Simulation summary

r2SCAN meta-GGA predicts that Pt impurity in HfC (Fm-3m, No. 225) (rich limits from the elemental reference phases or the onset of spontaneous vacancy formation, neglecting secondary compound phases) (remark: this method missed its lab check; this route is in doubt) has a Hf-rich equilibrium activation enthalpy of diffusion via V_Hf, with its most stable site as the zero of energy of 14.15 eV and a Q (V_Hf mechanism, equilibrium, C-rich, from the most stable site) of 10.77 eV.